Calculated properties

## GeSeTe (P21/m), ultrathin sheet, thickness 1 layer
HSE06 results
ionization potential: 4.73 eV

## AlPdBaSi2 (I-4m2), K atom occupying a Ba lattice site, substitution level 1/5
PBEsol results
energy of substitution: 1.78 eV

## AlIn2Sc3N6 (Pmm2), neutral Al antisite on the In site (site 2 of 2), 48 atoms/cell
r2SCAN results
mean outward relaxation of the nearest neighbours around the defect: -0.098 Å
maximum change in position of a host atom: 0.256 Å

## Ag3RbTe2 (P-1), Mn atom occupying an Ag lattice site (next to 7 Ag and 3 Te), substitution level 1/18
HSE06 results
remark: doubtful: the moment doesn't fit the electron count, so bands are partly filled on this k-mesh
computed largest spacing between adjacent energy levels near the Fermi level: 0.493 eV
computed electronic gap between occupied and empty levels: 0.000 eV
total magnetic moment per cell: 4.25 Bohr magnetons
max. atomic spin moment ms: 4.403 Bohr magnetons

## RhNiF6 (R-3), Mg atom occupying a Ni lattice site, substitution level 1/4
HSE06 results
remark: doubtful
computed largest spacing between adjacent energy levels near the Fermi level: 1.952 eV

## Zn2Cd3MgS6, (10-10) thin film, ~12 Å slab cut parallel to the {11-20} planes of the hexagonal parent structure
PBEsol results
ionization potential: 6.18 eV

## Ni2Ba6SiO7 (P1), near configuration
r2SCAN+rVV10 results
computed largest spacing between adjacent energy levels near the Fermi level: 0.658 eV
computed electronic gap between occupied and empty levels: 0.658 eV

## SnCu5 (F-43m), Cd atom occupying a Sn lattice site, substitution level 1/4
LAK results
mean density of states in a window of roughly ±0.4 eV centred on EF: 0.360 states/eV per atom